First-principles data

DD-PBE0 on HSE06 geometries run on wurtzite GaN [P63mc], Fe on Ga's site next to Zn on Ga's site, charge -1, spin 5/2, about Cs symmetry, nucleus: Ga with 4 N at 1.91 to 1.96 Å, 3.19 Å from the atom with the most spin, mean of 2 alike (remark: the isotropic part lacks core polarization) finished: isotropic ⁶⁹Ga hyperfine coupling a = 6.57 MHz, axial ⁶⁹Ga hyperfine coupling b (A∥ = a + 2b) = 0.91 MHz
DFT-HSE06 run on zinc-blende GaP [F-43m, cubic], vacancy–Mg complex (VP–MgGa), charge +1, spin 1/2, about C3v symmetry, nucleus: Ga with 4 P at 2.36 to 2.39 Å, 3.66 Å from the atom with the most spin, mean of 6 alike (remark: this charge is never the stable one; the isotropic part lacks core polarization) finished: isotropic ⁶⁹Ga hyperfine coupling a = 26.3 MHz, axial ⁶⁹Ga hyperfine coupling b (A∥ = a + 2b) = 1.83 MHz
DD-PBE0 on HSE06 geometries run on monoclinic Ga2O3, Ti–Ge complex (TiGa–GeGa), charge +1, spin 1/2, on the Ga site with 4 O at a mean 1.84 Å and the Ga site with 6 O at a mean 2.00 Å, about C1 symmetry, nucleus: Ga with 6 O at 1.93 to 2.04 Å, 3.11 Å from the atom with the most spin (remark: rough, as it's sensitive to the k-mesh; the isotropic part lacks core polarization) finished: isotropic ⁶⁹Ga hyperfine coupling a = 75.2 MHz, axial ⁶⁹Ga hyperfine coupling b (A∥ = a + 2b) = 0.96 MHz
DD-PBE0 on HSE06 geometries run on monoclinic InGaZnO4 [P2/m, monoclinic], Mg–Li complex (MgZn–LiZn), Ga and Zn ordered in rows, charge +1, spin 1, about Cs symmetry, nucleus: Ga with 5 O at 1.87 to 2.12 Å, 1.92 Å from the atom with the most spin, mean of 2 alike (remark: the isotropic part lacks core polarization) finished: isotropic ⁶⁹Ga hyperfine coupling a = -40.8 MHz, axial ⁶⁹Ga hyperfine coupling b (A∥ = a + 2b) = -0.59 MHz